Computed values

According to r²SCAN+rVV10, orthorhombic Au3SnBi2 (Cmcm) has a plasma frequency of 5.83 eV, a rms Fermi velocity of 8.96 ×10⁵ m/s, a resistivity times mean free path of 13.8 ×10⁻¹⁶ Ω m², a lowest plasma frequency of 5.65 eV, a highest plasma frequency of 5.97 eV and a resistivity times mean free path along best axis of 13.2 ×10⁻¹⁶ Ω m².
According to r²SCAN+rVV10, triclinic C12H20CuN10O6 (P-1) has an electron density of states mass of 18 m_e, an effective density of conduction states at 300 K of 2e+21 per cm³, a distance to the next conduction band of its spin of 1.15 eV, a distance to the conduction bottom of the other spin of 1.16 eV, a hole mass of 19 m_e and a hole density of states mass of 8.9 m_e.
According to r²SCAN shifted to the HSE06 gap, BaY2F8 (C2/m) has a refractive index at 589 nm (at 35° from c) of 1.54, a refractive index at 589 nm (at 25° from a) of 1.55 and a refractive index at 589 nm (along b) of 1.56. As measured, it has a refractive index of 1.51 (monoclinic, at 1000 nm, average over directions).
According to r2SCAN, tetragonal K2CaTa2O7 (I4/mmm) has a quadrupole coupling size (Ca) of 0.346 MHz, a highest NQR line (Ca) of 0.074 MHz, a field gradient Vzz (Ta) of -23.0 ×10²¹ V/m², a field gradient's asymmetry (Ta) of 0.00, a quadrupole coupling size (Ta) of 1762 MHz and a highest NQR line (Ta) of 378 MHz.
According to r²SCAN+rVV10, monoclinic Y4SiSbSe2 (P2/m) has an elastic constant (C46) of 19.1 GPa.
According to r2SCAN, cubic V6RhPt (Pm-3) has an elastic constant (C11) of 431 GPa, an elastic constant (C12) of 137 GPa and an elastic constant (C44) of 91.9 GPa.
According to r²SCAN+U, tetragonal InWOF2 (P4/mmm) has an energy above hull of 460 meV/atom and a density of 7.80 g/cm³.
At the r2SCAN level, orthorhombic ZrIr6Al5 (Cmmm) shows an electrons per atom (filled shells, Zr 4d) of 3.0, a band centre from the Fermi level (filled shells, Zr 4d) of -4.12 eV, an electrons per atom (filled shells, Ir 5d) of 8.1, a band centre from the Fermi level (filled shells, Ir 5d) of -3.59 eV, an electrons per atom (filled shells, Al 3p) of 2.2 and a band centre from the Fermi level (filled shells, Al 3p) of -5.01 eV.
At the r²SCAN+rVV10 level, Ca2SbF (Cmce) shows an electron mass (along c) of 0.52 m_e, an electron mass (along a) of 1.1 m_e and an electron mass (along b) of 8.6 m_e.
At the r2SCAN level, rhombohedral LaPt2Cu (R-3m) shows a plasma frequency of 4.76 eV, a rms Fermi velocity of 6.49 ×10⁵ m/s, a resistivity times mean free path of 14.7 ×10⁻¹⁶ Ω m², a lowest plasma frequency of 3.64 eV, a highest plasma frequency of 5.23 eV and a resistivity times mean free path along best axis of 12.4 ×10⁻¹⁶ Ω m².
At the r²SCAN+U+rVV10 level, monoclinic MnSn2(BO3)2 (C2/m) shows a volume of 13 Å³/atom.
At the r²SCAN+rVV10 level, triclinic Ce(H2PO2)3·H2O (P-1) shows an elastic constant (C24) of 0.3 GPa, an elastic constant (C25) of -1.5 GPa, an elastic constant (C26) of 8.1 GPa, an elastic constant (C34) of 1.5 GPa, an elastic constant (C35) of -4.0 GPa and an elastic constant (C36) of -6.3 GPa.
At the r²SCAN shifted to the HSE06 gap level, orthorhombic SmBS3 (Pna2_1) (remark: 4f levels left out) shows an onset of direct absorption at 1 per μm of 3.39 eV, a computed onset above band gap of 0.07 eV, an onset of direct absorption at 10 per μm of 3.68 eV, a direct absorption at 589 nm of 0.00 per μm and an efficiency of an ideal solar cell 0.5 μm thick by direct absorption of 1.7 %.
According to r²SCAN+rVV10, cubic Pb3P2S8 (P2_13) has a shear modulus of 13.0 GPa, a Young's modulus of 33.4 GPa, a Poisson ratio of 0.28, a density of 4.78 g/cm³, a hydrostatic bulk modulus of 25.4 GPa and a universal anisotropy index of 0.26. Measurements on Pb3P2S8 (P213) find a density of 4.794 g/cm³ (cubic).
According to r²SCAN+rVV10, monoclinic NaLiTlBr3 (P2_1/m) has a mean Bader charge (Na) of 0.87 e, a mean Bader charge (Li) of 0.89 e, a mean Bader charge (Tl) of 0.69 e and a mean Bader charge (Br) of -0.82 e.
At the r2SCAN level, monoclinic Zr2NiSi2 (C2/m) shows a states at the Fermi level of 0.63 per eV per atom.